{"formula": "diamond(100)-(2×1), with one F on each dimer atom", "case": "etch step (*C)2(*CF)CF + HF(g) → (*C)(*CF)CF2 + *CH (HF breaking the C-C back bond), 1.01 nm² cell", "xc": "HSE06-D3(BJ)//r²SCAN+rVV10", "remark": "r2SCAN+rVV10 missed its lab check on barriers", "E_act (adsorbed reactants → TS) [eV]": 7.29, "saddle-point energy relative to the separated-reactant asymptote [eV]": 7.23, "reverse activation energy [eV]": 2.33, "effective barrier (largest energy rise from an earlier to a later state along the pathway) [eV]": 7.29}
{"formula": "isolated slab with 6 metal-atom layers built from bulk ferroelectric Pca21 Hf₀.₅Zr₀.₅O₂ in the (100) orientation", "case": "polar axis c, Hf and Zr in alternate planes, 1×2 cell, bare, doped with 1 Ca for Hf and 1 O vacancy per 51 Å² cell, dopants in the middle layers", "xc": "r²SCAN+rVV10", "remark": "not checked against measurements; the doped film is only metastable; the k-mesh can miss a band edge", "ionization energy of the face with the higher pre-doping vacuum level [eV]": 7.54, "IE at the face with the lower vacuum level in the undoped film [eV]": 7.56, "electron affinity of the surface that had the higher vacuum level before doping [eV]": 3.46, "electron affinity at the face with the lower vacuum level before doping [eV]": 3.48, "calculated VBM–CBM gap (counting any surface states) [eV]": 4.07}
{"formula": "AuAl₂ intermetallic", "sg": "Fm-3m, no. 225", "case": "freestanding [100]-oriented nanowire, 0.96 nm in diameter,, 24 atoms per repeat, as Al16Au8", "xc": "RPBE on rescaled r²SCAN geometries", "g(E_F), electronic density of states per atom at the Fermi level [states/(eV atom)]": 0.358}
{"formula": "acidic Si–O hydrolysis (cluster: Si(OH)₃-OSiH₃, model for: SiO₂, etchant: aq. H₃O⁺)", "case": "4 further explicit waters, etchant at 1 mol/L, associative path", "xc": "LC-ωPBE-D3(BJ)/SMD//B3LYP-D4", "remark": "this method missed its lab check; the change with temperature is unreliable; probably too high, as the hydronium must stay beside the bond", "log10 of the Eyring rate constant per bond (s⁻¹) at 80 °C and 1 M etchant": -1.1, "log10 of the Eyring rate constant per bond (s⁻¹) at 160 °C and 1 M etchant": -0.5}
{"formula": "rutile-phase TiO₂ containing 1 Sr and 2 Ta in place of Ti atoms per 16 formula units", "case": "lowest arrangement found, stress-free, space group P1, the ideal rutile cell's axes a ≤ b, single domain at 0 K and fixed strain", "xc": "LDA", "remark": "the same calculation in r2SCAN+rVV10 missed its lab check; the rutile cell can't hold a distortion that may lower it; the cell is polar, so this may be a frozen ferroelectric's response; undoped rutile TiO2 comes out much too soft", "smallest principal value of the zero-frequency dielectric tensor": 111, "middle eigenvalue of the static dielectric tensor": 225, "static relative permittivity ε_r (maximum principal value)": 250}
{"formula": "amorphous In-Zn mixed oxide with a molar In-to-Zn ratio of 5:1", "case": "O atom (bonded to 3 In and 1 Zn; 3.13 Å from the defect) at an O vacancy holding two H (charge +2; as one H on metal and a hydroxyl; the missing O was bonded to 3 In; nearest metals In at 1.9 Å, In at 2.2 Å, In at 2.7 Å, In at 3.1 Å and In at 3.3 Å)", "xc": "HSE06 on r²SCAN geometries", "remark": "such values missed their lab check; a learned potential made the glass", "electric quadrupole coupling constant C_Q of the O-17 nucleus [MHz]": -2.92}
{"formula": "amorphous In-Ga oxide (In:Ga = 2:1)", "case": "In atom (bonded to 6 O; 3.89 Å from the defect) at an O vacancy with one H 4.3 Å away (charge -1; as H on metal; the missing O was bonded to 2 In and 1 Ga; the metals nearest to the vacant site are In at 1.8 Å, In at 2.0 Å, In at 2.2 Å, In at 2.3 Å and In at 3.8 Å)", "xc": "r²SCAN", "remark": "not checked against measurements; a learned potential made the glass; it may ionize in a larger cell; metals trap two of the electrons, and in HSE06 such forms are almost never as stable as charge +1; without the cell's charged background, about 0.2 eV higher per unit of positive charge; with the core hole its sign may differ", "initial-state In 1s core-level shift (CLS) from the mean In binding energy in the defect-free film [eV]": 0.04, "defect-induced initial-state shift in the In 1s binding energy of the same atom [eV]": 0.10}
{"formula": "S substituting for one Ti atom 1.3 Å beneath the Si-terminated (021) surface of C49-TiSi₂", "case": "axes a < c < b, S relaxes off the site", "xc": "rev-vdW-DF2", "remark": "this method missed its lab check on pure metals; the real surface would probably be partly covered by its own adatoms; metastable, as the impurity lies lower away from the site; reference state: metastable, as a structure with a displaced host atom lies lower", "seg. energy (ref. like site at depth 4.5 Å, negative favors this site) [eV]": -1.72}
{"formula": "rhombohedral LaAlO₃", "case": "Ag at an interstitial site", "xc": "DD-RSH-CAM", "remark": "a lower state may be missing; this method missed its lab check on levels", "zero-phonon line (ZPL) for electron capture at q = +2 [eV]": 4.20, "reorganization energy for electron capture by the q = +2 defect [eV]": 1.24, "mean phonon energy ħω for electron capture at q = +2 [meV]": 81, "lower bound on the Huang–Rhys factor S for electron capture in charge state +2": 15.3, "classical ΔE_b for nonradiative electron capture at charge +2 [eV]": 1.77, "PL peak position for radiative electron capture by the +2 charge state [eV]": 2.96}
{"formula": "clean (100) surface of TiN", "case": "surface Ti atom (bonded to 5 N, and to N of the adsorbate; 0.3 Å above the adsorbate-free surface's top heavy atom) beside the adsorbed product of the step SiH3* → SiH2* + H* (earlier: SiH3(NiPr2) dissociates at its bond to NiPr2), coverage 0.86 per nm²", "xc": "PBEsol ΔSCF on r²SCAN+rVV10 geometries", "remark": "its lab check passed, but had no case like this; the product may have lower forms", "Ti 2p3/2 CLS relative to the substrate component [eV]": 0.45}
{"formula": "θ-Al₂O₃", "sg": "C2/m, no. 12", "case": "vacancy on the Al sublattice next to N substituting for O, charge -3, spin 1/2, on the Al site with 4 O at a mean 1.77 Å and the O site with 3 Al at a mean 1.83 Å, about Cs symmetry, nucleus: N with 2 Al at 1.92 Å, part of the defect and with the most spin", "xc": "DD-PBE0 on HSE06 geometries", "isotropic part of the nitrogen-14 hyperfine tensor [MHz]": 36.9, "¹⁴N anisotropic hyperfine constant b (A∥ = a + 2b) [MHz]": 40.3, "¹⁴N nuclear quadrupole coupling constant [MHz]": 5.19, "net unpaired spin inside the atomic Voronoi polyhedron [electrons]": 0.907}
{"formula": "wurtzite AlN", "sg": "P63mc", "case": "B on Al's site next to a vacancy of Al, charge 0, C1 symmetry", "xc": "RPBE at r²SCAN's lattice", "remark": "the ground state's spin is unsure", "d_min(B–N) at the defect [Å]": 1.585}